Calculated properties

| formula | symmetry | case | functional | ΔEf [eV/atom] |
|---|---|---|---|---|
| HgBF4 | #156 | - | r²SCAN | -2.49 |
| Ni5Co3O10 | #8 | - | r2SCAN+U | -1.12 |
| AgAuBr2Cl2 | P21/c | - | rev-vdW-DF2 | -0.31 |
| SmMoO4 | C2/c | - | r2SCAN+U | -2.78 |
| Cs2HgFeF6 | #225 | - | r2SCAN+U | -2.52 |
| Ag5Zn2Fe3O10 | #12 | - | r²SCAN | -1.02 |
| LuW | #221 | - | r²SCAN | 0.81 |
| RbNaS3 | #36 | - | r2SCAN+rVV10 | -0.89 |
| Heusler Fe2TiAl | - | - | r²SCAN | -0.26 |
| Ca2Ir3Pt3B4 | P6/mmm | - | r²SCAN | -0.61 |
| BaThF6 | #8 | - | r²SCAN | -4.38 |
| FeNi2Pt | #123 | - | r2SCAN+rVV10 | -0.24 |
| CdHfN2 | #156 | - | r²SCAN | -0.97 |
| Pb2WO5 | #12 | - | r2SCAN+U | -1.84 |
| CaCoNi2B2 | #191 | - | r²SCAN | -0.32 |
| Li2FeO3 | P-1 | - | r2SCAN+U | -1.86 |
| Rb3TaTe4 | #217 | - | r2SCAN+rVV10 | -0.94 |
| ScPd2Al3 | #191 | - | r²SCAN | -0.81 |
| Li7PbBi | #156 | ISPIN = 1 | r²SCAN | -0.47 |
| BeGa2Se4 | #82 | - | GGA-PBE | -0.65 |
| Hg2InF5 | C2/m | - | HSE | -1.95 |
| Ba2SrTeO6 | #87 | - | r²SCAN | -2.56 |
| Ca2BeP2 | #122 | - | HSE | -1.03 |
| delafossite CuTaN2 | #166 | - | HSE | -0.63 |